{"compound": "chalcopyrite-type CuPN2", "method": "M06", "calculated minimum direct band gap [eV]": 4.759}
{"compound": "Cs2NaAsBr6", "space_group": "#225", "method": "sX-LDA", "calculated minimum direct band gap [eV]": 3.082}